{"formula": "monoclinic CoIrAl₂Cu₂", "sg": "C2/m", "xc": "PBEsol+DMFT", "remark": "doubtful: the cells may differ in a second way, such as a distortion that only some of them made, so their differences needn't come from the stated change", "largest lasting magnetic moment of any d shell in the paramagnetic regime [Bohr magnetons]": 0.313, "max. d-shell μ_inst [Bohr magnetons]": 1.392, "quasiparticle mass enhancement": 1.357}
{"formula": "orthorhombic FeCo₂Rh", "sg": "Pnma", "xc": "PET-OMat-S (machine-learned potential)", "remark": "without LO-TO splitting", "ω_max(Γ) [cm-1]": 253}
{"formula": "Nb2TiMoSe8", "sg": "Pmm2", "xc": "PET-OMat-S (machine-learned potential)", "remark": "doubtful: it includes the strain energy of another functional's geometry", "ΔEf [eV atom⁻¹]": -0.80}
{"formula": "alpha-CW₂", "sg": "P3̄m1", "expt.": "CW2 (phase not stated): Debye temperature = 330 K", "xc": "r²SCAN", "ΘD (elastic) [K]": 450.2}